Simulation summary

- Ba₃MgO₄ [R3̄c]: r²SCAN density ρ 5.50 g/cm3, decomposition energy (negative if stable) 134 meV per atom, E_coh 5.08 eV per atom
- RbYGeO4 [Pnma], no spin: r2SCAN+rVV10 volume per atom 15.8 Å^3/atom
- Ba2SrIn2O6 [C2/m]: HSE computed band gap Eg 2.15 eV
- Ba₂MgAu₃ [Pmmn]: r²SCAN volume per atom 29.0 Å^3/atom
- Mg₂VB₅ [R3̄m], (0001) surface plane: r²SCAN specific surface energy 1.02 J/m²
- C40 tantalum disilicide [P6₄22], (213̄0) surface plane: r²SCAN specific surface energy 2.36 J/m²
- Hf₅GaSb₃ [P6₃/mcm]: r²SCAN density ρ 12.00 g/cm3, decomposition energy (negative if stable) -8 meV per atom, E_coh 5.32 eV per atom, density of states at the Fermi energy 0.35 per eV per atom [measured: density = 12.398 g/cm³ (hexagonal, X-ray density)]
- CsKAl₆O₄N₄ [C222], pair: Cs K: PET-MAD, in a cluster expansion on structures that the potential relaxed and DFT didn't (remark: not scaled to DFT) antisite defect fraction xAS(1000 K) from a DFT-scaled MLFF cluster expansion 50 %, energy of ordering from an MLFF-trained cluster expansion scaled to density functional theory 3 meV per atom
- Ba₄ErRu₃O₁₂ [C2/m]: r²SCAN (remark: 4f moments left out; the magnetic order is undecided) maximum on-site magnetic moment 1.29 μ_B, saturation magnetic polarisation Js 0.00 T
- Cd₅O₂(PO₄)₂ [P2₁/c]: the study of doping limits (r2SCAN+rVV10, against HSE06's band edges) p-type doping limit relative to the valence band maximum 1.19 eV, depth of the n-type pinning level below the bottom of the conduction band -0.34 eV
- InO(OH) (indium oxyhydroxide) [Pmn2₁], (010) surface plane: HSE06, as a correction to r2SCAN+rVV10 (remark: about 1.2 eV more on a face of like energy) ionization energy I from DFT-HSE06 6.24 eV, EA (HSE06, most stable surface) 2.53 eV
- Ti₄Fe₅Sb₄ [P4̄3m]: r²SCAN (remark: the magnetic order is undecided) maximum on-site magnetic moment 2.65 μ_B, saturation magnetic polarisation Js 0.28 T, magnitude of the spin polarization at the Fermi level 49 %, min(E_non-FM) − EFM -1 meV per magnetic atom
- Cs9K3Mn2W4O24 [P1]: r2SCAN+U modulus of elasticity in shear 8 GPa, elastic modulus (E) 22 GPa
- Hf3C2 [Fddd], (102) surface: r²SCAN specific surface energy 2.42 J/m²
- PrOsSi [I4₁md]: r²SCAN density ρ 9.34 g/cm3, decomposition energy (negative if stable) 189 meV per atom, density of states at the Fermi energy 1.01 per eV per atom
- CoIr₂ [P6₃/mmc]: r²SCAN density ρ 18.39 g/cm3, decomposition energy (negative if stable) 27 meV per atom, E_coh 6.30 eV per atom, density of states at the Fermi energy 0.86 per eV per atom